| formula | symmetry | method | result |
|---|---|---|---|
| rhombohedral HfNF | R-3m, rhombohedral | r²SCAN+D3(BJ) | static ε_r 20 |
| high-temperature cubic Ni3Sn | - | r2SCAN meta-GGA | near-Fermi-level density of states (DOS, window half-width ≈ 0.2 eV) 0.675 states/eV per atom; mean magnitude of the group velocity on the Fermi surface 4.857 10⁵ m/s |